Calculations on hexagonal SnPt with r2SCAN yield a bulk modulus B of 146 GPa.
Calculations on SnAu2Li (P63/mmc) with r2SCAN yield a bulk modulus B of 79 GPa.
With r2SCAN, we obtain for Be18Co2Cr2Mo (Fd-3m) a bulk modulus B of 146 GPa.
Calculations on Mn2KP2 (I4/mmm) with r2SCAN+rVV10 yield a bulk modulus B of 34 GPa.
With PBE, we obtain for cementite-type Pd3Si a bulk modulus B of 161 GPa.
With r2SCAN+rVV10, we obtain for Ag2BaTe2 (Pnma) a bulk modulus B of 46 GPa.
Calculations on CrMnNaO4 (P21/m) with r2SCAN+rVV10 yield a bulk modulus B of 94 GPa.
Calculations on Ni4CrV (Pmmm) with r2SCAN yield a bulk modulus B of 207 GPa.